GaSc3O6 (space group R3) by r²SCAN → enthalpy of formation -3.37 eV atom⁻¹
lead ruthenium tin oxide (Pb2RuSnO6) (space group No. 87) by GGA-PBE (remark: doubtful: it includes the strain energy of another functional's geometry) → enthalpy of formation -1.03 eV atom⁻¹
Al4 P1 Sb3 (space group No. 38), Ima2 order by GGA-PBE (remark: doubtful: it includes the strain energy of another functional's geometry) → enthalpy of formation -0.23 eV atom⁻¹
intermetallic VMn2Al (space group No. 221) by MACE-MPA-0 (machine-learned potential) → enthalpy of formation -0.33 eV atom⁻¹
lead yttrium niobium oxide (Pb2YNbO6) (space group No. 225) by GGA-PBEsol → enthalpy of formation -2.33 eV atom⁻¹
zinc germanide (Zn3Ge2) (space group No. 127) by PET-OMat-S (machine-learned potential) → enthalpy of formation 0.21 eV atom⁻¹
magnesium zinc oxide (MgZn2O3) (space group No. 186) by GGA-PBE → enthalpy of formation -1.82 eV atom⁻¹
fluorite-type CuAl2 by GGA-PBEsol → enthalpy of formation -0.18 eV atom⁻¹; vs lab value: CuAl2 (I4/mcm): formation enthalpy -9.75 kcal/mol (298 K)